LaAuO2 (space group R-3m), (01-12) surface | r2SCAN | surface energy γ: 0.6 J/m2
Cs2Mg2S3O12(110) (space group P2_13) | r2SCAN | surface energy γ: 0.7 J/m2
Bi3ThLa2(110) (space group I4/mmm) | r2SCAN+rVV10 | surface energy γ: 0.7 J/m2
KHF2 (space group Pnnm), (101) surface | r2SCAN+rVV10 | surface energy γ: 0.2 J/m2
Hf3P2(201) (space group Pnma) | r2SCAN | surface energy γ: 1.9 J/m2
Rh2Ra(110) (space group P4_332) | r2SCAN | surface energy γ: 0.9 J/m2
Nb2Cs2O5S(100) (space group P-1) | r2SCAN+rVV10 | surface energy γ: 0.4 J/m2
HgY2Se4(01-11) (space group P-3m1) | r2SCAN+rVV10 (remark: may be polar) | surface energy γ: 0.6 J/m2